First-principles data

Ru5CuGa6 (space group Immm) was studied in r²SCAN, where its C44 equals 107 GPa, its C55 equals 86.0 GPa and its C66 equals 96.7 GPa. Within r2SCAN+rVV10, BaZnSe2 (space group P42/m) is found to have a C11 of 41.5 GPa, a C12 of 13.3 GPa, a C13 of 21.9 GPa, a C33 of 54.4 GPa, a C44 of 17.4 GPa and a C66 of 8.0 GPa.